First-principles data

| compound | space group | theory | result |
|---|---|---|---|
| PbCdCl4 | I41/amd | DD-RSH-CAM with spin-orbit coupling | calculated energy band gap 4.63 eV |
| tetragonal CsAuBr3 perovskite | I4/mmm | r2SCAN+rVV10 | modulus of rigidity (G) 8.9 GPa; Young's modulus (Y) 23 GPa |